Compound & Symmetry & System & Theory & Remark & Result \\
\hline
bare β-Ga2O3(010) & - & reaction GaCl3* + PMe3(g) → GaCl3(PMe3)* at a top Ga atom (originally bonded to 3 O), 1.37 nm² cell & ωB97M-V//r2SCAN+rVV10 & not checked against measurements; a state may be metastable; the surface is metastable, as it has a lower form & reaction energy ΔE for taking up the ligand -1.07 eV \\
atomic H adsorbed on Rh(111) precovered with 7.6 H per nm² & - & 1.57 nm² cell & optB88-vdW//rev-vdW-DF2 & the same calculation in rev-vdW-DF2 missed its lab check on clean surfaces & E$_{f}$ [reference species: H$_{2}$(g)] -0.43 eV \\
WAlB (tungsten aluminum boride) & Cmcm, no. 63 & r2SCAN structure, axes c < a < b & HSE06 + Boltzmann transport with a constant mean free path & the same calculation in r2SCAN missed its lab check; so anisotropic that a polycrystal's value can lie far from the mean & Hall carrier density at 295 K from the absolute value of the average Hall coefficient 0.569 ×10²² cm⁻³; μ$_{H}$(295 K) per nm of mean free path 4.52 cm²/(V s) \\
Re$_{2}$Hf & P6$_{3}$/mmc, no. 194 & r2SCAN structure & DFT-HSE06 & - & ballistic conductance per unit area across the (0001) plane 0.623 ×10¹⁵ S/m²; ballistic conductance per unit area across the (10$\bar{1}$0) plane 0.552 ×10¹⁵ S/m²; ballistic conductance per unit area across the (11$\bar{2}$0) plane 0.564 ×10¹⁵ S/m²; ballistic conductance per unit area across the (10$\bar{1}$1) plane 0.589 ×10¹⁵ S/m² \\
Ge in place of one N atom 0.8 Å below the N-terminated ε-TaN(10-11) surface & - & Ge relaxes off the site & rev-vdW-DF2 & - & vertical position of Ge above the clean surface's outermost atoms 0.51 Å; Ge displacement from the ideal lattice site 1.40 Å; Ge–N nearest-neighbour distance 2.38 Å; Ge–Ta nearest-neighbour distance 2.57 Å; net Bader charge of Ge -0.49 e; greatest distance moved by a host atom 0.19 Å \\
ligand-exchange pathway from NiCl$_{2}$ + BH$_{3}$ to NiHCl + BH$_{2}$Cl in the gas phase & - & - & PW6B95-D3(BJ)//ωB97X-D3(BJ) & not checked against measurements & reaction enthalpy ΔH$_{r}$ (298 K) 46.9 kJ/mol \\
H-Si(110) surface with each top Si atom singly terminated & - & etch step (*Si)(*SiH)2SiCl + H2O(g) → (*Si)(*SiH)SiCl(OH) + *SiH2 (H2O breaking the Si-Si chain bond), 1.25 nm² cell & transition-state theory on HSE06-D3(BJ)//r2SCAN+rVV10 with a ωB97M-V cluster correction & r2SCAN+rVV10 missed its lab check on barriers & log10 of the forward rate per vacant site (s⁻¹) from the gas at a reactant partial pressure of 1 Torr and 25 °C -38.8; log10 of the forward rate per vacant site (s⁻¹) from the gas at a reactant partial pressure of 1 Torr and 250 °C -21.1; log10 of the forward rate per vacant site (s⁻¹) from the gas at a reactant partial pressure of 1 Torr and 600 °C -11.5; log10 k (k in s⁻¹, reaction from the adsorbed state, 25 °C) -32.9; log10 k (k in s⁻¹, reaction from the adsorbed state, 250 °C) -14.5 \\
CH$_{3}$NC(CH$_{3}$)NC on Ni(111) & - & - & rev-vdW-DF2 & - & q$_{ads}$ (Bader) -0.50 e; adsorbate-induced work function change, one adsorbate per 0.85 nm² -1.10 eV; top harmonic vibrational frequency of the adsorbed species 3068 1/cm \\